Simulation summary

compound, space group, case, method, remark, result
D019 Fe₃Ge, P6₃/mmc, "nickel dopant on an iron site, 16.7% Ni substitution", r2SCAN, -, density of states within about 0.4 eV of the Fermi energy 0.542 states/eV per atom; spin polarization near the Fermi level -21.89 %; net spin magnetisation per cell 13.08 μB; maximum site-projected spin moment 2.739 μB
ScHf₃Al₈, P3m1, "neutral interstitial nitrogen atom, 36-site supercell", SCAN, -, density of states within about 0.4 eV of the Fermi energy 0.356 states/eV per atom
Y₃AsS₂, Immm, "neutral sulfur interstitial, 30-site supercell", HISS, -, density of states within about 0.4 eV of the Fermi energy 0.268 states/eV per atom
CaAl₂Si₂, P6₃/mmc, "lead dopant on a silicon site, 1/12 substitution", HSE06, -, density of states within about 0.4 eV of the Fermi energy 0.116 states/eV per atom
Y₆Ga₂O, Fm-3m, -, r2SCAN, -, density of states within about 0.4 eV of the Fermi energy 0.876 states/eV per atom
In3PSb2, P-3m1, "Si substituting for P, 1 in 4", HISS, -, density of states within about 0.4 eV of the Fermi energy 0.393 states/eV per atom
TiRuIrSn, I-4m2, -, r2SCAN+SOC, -, density of states within about 0.4 eV of the Fermi energy 0.339 states/eV per atom
InGaSb2, C222, -, LAK, -, density of states within about 0.4 eV of the Fermi energy 0.361 states/eV per atom
MoPt₂Ge₃, Pmc2₁, "neutral missing germanium atom (next to 2 Ge, 1 Mo and 5 Pt), 24-site supercell", PBEsol, -, density of states within about 0.4 eV of the Fermi energy 0.367 states/eV per atom
Ti₂V₂GeSi, P4mm, -, r2SCAN, -, density of states within about 0.4 eV of the Fermi energy 0.553 states/eV per atom
SnAsTe3, -, "P substituting for As in a sheet, 1 in 7", r2SCAN, "doubtful: the cells may differ in a second way, such as a distortion that only some of them made, so their differences needn't come from the stated change", density of states within about 0.4 eV of the Fermi energy 0.379 states/eV per atom
ScBiRu2O6, R3, -, LDA, "doubtful: the average over energy may be far from the value at the Fermi level itself, and can even change the other way", density of states within about 0.4 eV of the Fermi energy 0.667 states/eV per atom
Ti₂MoAl₈Ni, P3m1, -, optB88-vdW, -, density of states within about 0.4 eV of the Fermi energy 0.601 states/eV per atom
La₆In₂O, Fm-3m, "neutral lanthanum on the indium site, 36-site supercell", HSE06, -, density of states within about 0.4 eV of the Fermi energy 0.818 states/eV per atom
TaRuPd₂, P4/mmm, "hafnium dopant on a tantalum site, 1/8 substitution", r2SCAN+SOC, -, density of states within about 0.4 eV of the Fermi energy 0.663 states/eV per atom
FeRh2Al3, P4/mmm, "neutral Fe-on-Rh antisite, 24-atom cell", PBEsol+SOC, -, density of states within about 0.4 eV of the Fermi energy 0.541 states/eV per atom; net spin magnetisation per cell 2.108 μB; maximum site-projected spin moment 1.331 μB; magnitude of the largest atomic orbital magnetic moment 0.070 μB